α-cristobalite SiO2(101) with 4.9 single silanols per nm², V atom (in C6H14O3V; bonded to 3 O, and to O of the surface) of the adsorbed product of the step O-H* + VO(OiPr)3 → O-VO(OiPr)2* + iPrOH, coverage 0.61 per nm² by PBEsol ΔSCF on r2SCAN+rVV10 geometries (remark: its lab check passed, but had no case like this; its calibration, in a metal, may not carry over; the product may have lower forms; less sure for a transition metal in a compound) -> V 2p3/2 core-level binding energy (CLBE, from the surface's pre-adsorption vacuum level, aligned to one measured peak) 522.49 eV